Crystal & Space group & Case & Functional & Remark & Result \\
\hline
SiO₂(101) surface (α-cristobalite) bearing 4.9 OH/nm² as single silanols & - & reaction O-MoOCl3* + H2O → O-MoOCl2(OH)* + HCl (co-reactant's ligand exchange; following O-H* + MoOCl4 → O-MoOCl3* + HCl; the grafted Mo is bonded to one O of the surface), 1.63 nm² cell & r2SCAN+rVV10 & - & R(Mo-O) in the transition-state geometry, new bond 1.95 angstrom; R(H-O) in the transition-state geometry, new bond 1.03 angstrom; R(H-Cl) in the transition-state geometry, new bond 1.49 angstrom; TS bond length of the shorter of the two O–H bonds that are cleaved 1.28 angstrom; transition-state interatomic distance of the O–H bond broken in the reaction, larger of two values 1.47 angstrom; R(Mo-Cl) in the transition-state geometry, bond broken 3.01 angstrom \\
InGaZnO₄ (amorphous, quench rate = 3 K/ps) & - & O atom (neighbours Ga at 1.87 Å (which has 4 O), Zn at 1.93 Å (4 O), Zn at 2.06 Å (4 O), Zn at 2.20 Å (4 O); 2.64 Å from the defect) at an O vacancy (charge +1; the missing O was bonded to 1 In, 1 Ga and 2 Zn; nearest metals Zn at 1.9 Å, Ga at 2.0 Å, In at 2.5 Å, Zn at 2.9 Å and Ga at 3.7 Å) & LAK on r2SCAN geometries & a learned potential made the glass; this form is never the stable one in HSE06 & s contribution to the local spin moment in the PAW sphere 0.007 electrons; α minus β p-electron population in the atom's PAW sphere 0.056 electrons \\
unpassivated silicon (100) in the p(2×2) tilted-dimer structure & - & F atom (bonded to Si of the surface) of reacted HF (split into F (on Si) and H (on Si)), coverage 0.85 per nm² & HSE06 ΔSCF on r2SCAN+rVV10 geometries & other products may be lower & F 1s core-electron binding energy (CEBE) from the adsorbate-free substrate's vacuum level on a scale anchored to one measured line 690.53 eV \\
beta-Si₃N₄ & P6₃/m, no. 176 & Cd-on-Si substitution, in its lowest form at each charge & r2SCAN & the spin is unsure; not checked against measurements & V_rel (q = 0) 15.3 Å³ \\
RuO₄(ads) → RuO₃(ads) + O(ads) on Ru(0001) at a Si precoverage of 11.8 nm⁻² & - & 1.02 nm² cell & harmonic transition-state theory on RPBE//rev-vdW-DF2 & the layer has a lower arrangement that the search missed; the barrier may be too high, as the path starts above the reactants' lowest state; the saddle has no imaginary mode on a rigid slab; the surface itself rearranges; the layer rearranges into a lower form than its reference; may be too fast, as any rise to the separated fragments isn't counted & log10 of the fraction of gas-phase collisions with the surface that lead to reaction at 300 °C 0.0 \\